According to scalar-relativistic ωB97M-V, an isolated system of one neutral calcium atom and one neutral silver atom (lowest-lying state found, measured from the free-atom dissociation limit) (remark: not checked against measurements) has an interatomic potential energy U(r) at r = 1.2 Å of 54.72 eV, an interatomic potential energy U(r) at r = 1.3 Å of 36.36 eV, an interatomic potential energy U(r) at r = 1.4 Å of 24.28 eV, an interatomic potential energy U(r) at r = 1.5 Å of 16.30 eV, an interatomic potential energy U(r) at r = 1.6 Å of 10.89 eV and an interatomic potential energy U(r) at r = 1.8 Å of 4.796 eV.
According to r2SCAN, the Va_Ta defect in Al3Ta (tantalum trialuminide) in I4/mmm (D0₂₂ phase) has a relaxation volume V_rel calculated with a supercell of 108 lattice sites of -2.2 Å3.
According to dielectric-dependent range-separated hybrid r²SCAN, free-standing 2H-WS2 monolayer with Ge at the W site (remark: such values missed their lab check) has a (1+/0) level relative to the valence band maximum of 0.55 eV, a (1+/0) level's depth below the conduction band minimum of 2.38 eV, a CTL (+1/0) w.r.t. vacuum of -5.88 eV, a (0/1−) level relative to the valence band maximum of 1.46 eV, a (0/1−) level's depth below the conduction band minimum of 1.46 eV and a CTL (0/-1) w.r.t. vacuum of -4.97 eV.
At the LAK + Boltzmann transport with a constant mean free path level, IrYSi3 in I4mm (DFT-r2SCAN optimised crystal structure) (remark: the same calculation in r2SCAN missed its lab check) shows a weak-field ordinary Hall coefficient at 295 K with the magnetic field along the a axis of 0.987 ×10⁻¹⁰ m³/C, a normal Hall coefficient at 295 K in a weak magnetic field parallel to c (negative for n-type conduction) of 1.41 ×10⁻¹⁰ m³/C and an ordinary ⟨RH⟩ (295 K, B → 0, orientation average) of 1.13 ×10⁻¹⁰ m³/C.
At the r2SCAN level, a Si dangling bond (backed by three Si, a centre of the Pb family) near the interface of HfO2/SiO2/Si(110) (0.9 Å into the Si from interface 1, the upper (110) face of Si against SiO2, Fermi level at the VBM of Si, against H2 molecules) (remark: one site in one model; not checked against measurements) shows a ΔEf (q = +1) from the H-terminated site of 0.59 eV, a ΔEf (q = 0) from the H-terminated site of 0.68 eV and a ΔEf (q = -1) from the H-terminated site of 1.68 eV.
According to harmonic transition-state theory on r²SCAN+rVV10//rev-vdW-DF2, the reaction MoO2Br2* → MoOBr2* + O* on Mo(110) precovered with 7.1 CH3 per nm² (1.12 nm² cell) (remark: the same calculation in rev-vdW-DF2 missed its lab check on clean surfaces' barriers; may be too fast, as any rise to the separated fragments isn't counted) has a log10 of the rate constant of the forward reaction in s⁻¹ at 200 °C of 3.2, a log10 of the rate constant of the forward reaction in s⁻¹ at 300 °C of 4.9, a log10 of the rate constant of the forward reaction in s⁻¹ at 400 °C of 6.1 and a log10 of the reactive uptake coefficient at 300 °C, excluding site blocking by the layer of 0.0.
At the RPBE level, the Ir_Al defect in NiAl (nickel monoaluminide) in Pm-3m (remark: not checked against measurements) shows a relative formation energy of Ir (most stable site = 0) under extreme Ni-rich conditions, at which a native defect forms at no energy cost of 0.61 eV, a relative formation energy of Ir (most stable site = 0) under extreme Al-rich conditions, at which a native defect forms at no energy cost of 2.42 eV and a relative formation energy of Ir (most stable site = 0) at chemical potentials midway between the two limits of 1.51 eV.
According to DD-RSH-CAM, the Gd_Sn defect in alpha-tin(II) oxide in P4/nmm has a dNN(Gd–O) at q = +1 of 2.25 Å and a Gd dopant offset from the lattice site at q = +1 of 0.02 Å.